First-principles data

r2SCAN+rVV10 predicts that Bi single atom on suspended monolayer h-BN with a single V_B defect (remark: this method missed its lab check; the saddle is unconfirmed) has a transition-state energy for penetration relative to the free atom of -0.21 eV, an energy of the penetration transition state referenced to bulk Bi of 2.34 eV and an ETS for penetration vs. adatom on the pristine sheet of -0.03 eV.